DFT-r2SCAN predicts that NiCrF6 (R-3, no. 148) has a lattice constant a of 4.900 Å, a lattice constant c of 13.16 Å, a density of 4.089 g/cm³ and a mean distance to the nearest neighbour of 1.851 Å. SevenNet-l3i5 (machine-learned potential) predicts that TiMo2CN2 (Cm) has a lowest optical phonon at the zone centre (negative if imaginary) of 148.7 cm⁻¹. rSCAN gives Ca2GeSe3 (P-3m1, no. 164) (lattice fixed to that of Ca2SnSe3) a calculated band gap of 1.86 eV. DFT (LDA) gives Ca4PI5 (C2/m, no. 12) a formation energy of -1.90 eV/atom.